{"compound": "a-InGaZnO4 obtained at a quenching rate of 270 K ps⁻¹", "system": "O atom (bonded to 1 In and 2 Ga at 1.82 to 2.25 Å), defect-free, quenched sample 2", "method": "DFT (r2SCAN)", "remark": "such values missed their lab check; a learned potential made the glass", "¹⁷O quadrupole coupling constant (C_Q) [MHz]": 4.62, "quadrupole asymmetry parameter η": 0.53}